DFT results

crystal	symmetry	functional	result
orthorhombic Sc<sub>2</sub>Co<sub>2</sub>Ga	Immm	r2SCAN meta-GGA	ferromagnetic stabilization energy at fixed geometry -4.6 meV per magnetic atom; Δ(E_↑↓ − E_↑↑) per 1% increase in cell volume -0.46 meV per magnetic atom; ratio of magnetic moment magnitudes, parallel to antiparallel spin order 1.01; (V_↑↑ − V_↑↓)/V_↑↓ -0.16 %
CoPd2	Immm	r2SCAN meta-GGA	ferromagnetic stabilization energy at fixed geometry 75.9 meV per magnetic atom; Δ(E_↑↓ − E_↑↑) per 1% increase in cell volume -4.16 meV per magnetic atom; (V_↑↑ − V_↑↓)/V_↑↓ -0.91 %; ratio of magnetic moment magnitudes, parallel to antiparallel spin order 1.11
monoclinic NaLaCrRuO<sub>6</sub>	P2<sub>1</sub>	r2SCAN+U	ferromagnetic stabilization energy at fixed geometry -243.9 meV per magnetic atom; Δ(E_↑↓ − E_↑↑) per 1% increase in cell volume 8.57 meV per magnetic atom; (V_↑↑ − V_↑↓)/V_↑↓ 1.37 %; ratio of magnetic moment magnitudes, parallel to antiparallel spin order 1.08
Li2CrCl4	C2/m	r2SCAN+U	ferromagnetic stabilization energy at fixed geometry -7.7 meV per magnetic atom; Δ(E_↑↓ − E_↑↑) per 1% increase in cell volume 0.45 meV per magnetic atom; ratio of magnetic moment magnitudes, parallel to antiparallel spin order 1.00; (V_↑↑ − V_↑↓)/V_↑↓ 0.22 %